Computed values

formula	space group	case	experiment	theory	remark	net moment [μB per atom]
Sn2Au3Co3	Pm, #6	under uniaxial strain of +2% in the [010] direction, other dimensions fixed	-	hybrid DFT (HSE06)	-	0.00
Al4NiCo2Ir	R-3m, #166	-	-	DFT (PBEsol)	-	0.16
Cr6Fe7	R-3m, #166	-	-	DFT (r2SCAN)	doubtful	1.67
AlFe3	I4/mmm, #139	-3% biaxial strain parallel to (001), zero out-of-plane strain	unstrained AlFe3 (Fm-3m): saturation moment per atom 1.3 μB	DFT (PBEsol)	-	1.20
CrZrP	Pnma, #62	-	-	hybrid DFT (HSE06)	-	0.00
VNbS2Se2	P-3m1, #164	-	-	rMS-RPBEl	-	0.19
Al7Co5	Amm2, #38	-	-	hybrid DFT (HSE06)	-	0.58
Gd2NiZn3	Pmm2	-0.75% uniaxial strain along [010]	-	DFT (r2SCAN)	-	2.49
MoRb2OCl5	I4mm, #107	+2% biaxial strain parallel to (110), zero out-of-plane strain	-	DFT (PBEsol)	-	0.11
Ru6NiCo	Cmmm, #65	-	-	DFT (PBEsol)	-	0.63
Co4HfSc3	Pmmm, #47	(001)-plane biaxial strain: -1.5%	-	DFT (PBEsol)	-	0.14
ZrV3S8	R-3m, #166	-	-	DFT-LDA	-	0.14
GaCo2Ge	Fm-3m, #225	at the lattice parameters of Co2AlGe	-	DFT (r2SCAN)	-	0.34
FeRh2Zn	P4/mmm	-	-	DFT (PBEsol)	-	1.12
EuMg2Ge2	I4/mmm	-	-	LDA+U+SOC	-	1.41
Ni2PtMn	P4/mmm, #123	-	-	DFT (PBEsol)	doubtful	1.18
MnMg2Cl6	C2/m, #12	ferromagnetic (001) planes stacked antiferromagnetically	-	B3PW91	-	0.00
Co4NiTa	F-43m, #216	-	-	BLYP	-	0.62
NpAsS	P4/nmm	-	-	hybrid DFT (HSE06)	-	1.31
AlFe	Pm-3m, #221	-	-	DFT-LDA	-	0.29
Ga4Mn	Im-3m, #229	-	-	hybrid DFT (HSE06)	not the ground state	0.20
Ti4EuBa3O10	I4/mmm, #139	-	-	DFT (r2SCAN)	-	0.41
Co4Ru	I4/m, #87	-	-	TASK	-	1.76
NiCuAg2Co2	C2/m, #12	-	-	hybrid DFT (HSE06)	-	0.80